Calculated properties

Ag grain-boundary diffusion in fcc Cu along the Σ5 (310)[001] symmetric tilt boundary by PBEsol (remark: the same calculation in r2SCAN missed its lab check) → migration barrier of the pair of substitutional Ag and a vacancy on Cu sites (along [001]) 1.16 eV, migration barrier of the pair of substitutional Ag and a vacancy on Cu sites (along [1-30]) 1.34 eV